Simulation summary

crystal  symmetry  system  functional  remark  result
zinc-blende Si₀.₅Ge₀.₅  F-43m, cubic  complex of a vacancy on the Si sublattice and a substitutional Sn impurity at the Ge site, ordered alloy phase, net charge -1, electron spin 1/2, defect symmetry ≈ Cs  DD-PBE0 on HSE06 geometries  sensitive to the k-mesh  sum of Ge atomic spin populations 0.55 electrons; sum of Si atomic spin populations 0.45 electrons; sum of Sn atomic spin populations 0.01 electrons
alpha-quartz GeO₂  -  complex of H at an interstitial site and H at an interstitial site, +1 charge state, S = 1/2, symmetry close to C1  PBEsol on HSE06 geometries  this charge is never the stable one  sum of Ge atomic spin populations 0.46 electrons; sum of H atomic spin populations 0.02 electrons; sum of O atomic spin populations 0.52 electrons